formula	space group	theory	result
Si$_{3}$BC$_{3}$S(0001) slab	P$\bar{3}$m1, trigonal	r2SCAN+rVV10	surface formation energy 0.2 J m⁻²
PtZrIrS$_{5}$	C2/m, monoclinic	r2SCAN+rVV10	ρ 6.93 g/cm3; energy relative to competing phases 81 meV per atom; cohesive energy per atom 5.31 eV atom⁻¹
Au$_{2}$AgGa	Pmc2$_{1}$, orthorhombic	GGA-PBEsol	magnetization M 0.0 Bohr magnetons per atom
CoNi2	P-3m1	r²SCAN	compression modulus 220 GPa